DFT results

With WC, we obtain for a (001) film of Fe (about 7 Å thick, with Mn for the outermost Fe) a net magnetization of 2.5 μB/atom.
Calculations on the B2 CoFe(110) surface in Pm3̄m, #221 (5.9 Å thick film) with r2SCAN yield a net magnetization of 2.4 μB/atom.
Calculations on the rhombohedral NiFe(101̄0) surface in R3̄m, #166 (5.7 Å thick film) with PBEsol yield a net magnetization of 1.7 μB/atom.
Calculations on beta-cobalt metal with vdW-DF-cx yield a net magnetization of 1.6 μB/atom. Experiment gives it a saturation moment per atom of 1.8 μB (fcc).